{"formula": "BaSn2PAs", "sg": "P4mm", "case": "on the lattice of BaZn2PAs", "xc": "DFT (PBEsol)", "average DOS within approximately ±0.2 eV of the Fermi level [states/eV per atom]": 0.619}
{"formula": "MnFeNi2", "sg": "Pmmm", "case": "-3.6% uniaxial deformation along [001]", "xc": "DFT (PBEsol)", "average DOS within approximately ±0.2 eV of the Fermi level [states/eV per atom]": 1.097, "spin polarization around the Fermi energy [%]": -9.10, "maximum spin magnetic moment on a single atom [Bohr magnetons]": 3.058}
{"formula": "ordered Hg0.75Zn0.25", "sg": "I4/mmm", "xc": "DFT (PBEsol)", "average DOS within approximately ±0.2 eV of the Fermi level [states/eV per atom]": 0.310, "total energy with respect to the Pm-3m structure [meV/atom]": -0.64}
{"formula": "TaPbS2", "sg": "P6_3/mmc", "xc": "DFT (PBE)", "remark": "doubtful", "average DOS within approximately ±0.2 eV of the Fermi level [states/eV per atom]": 0.386}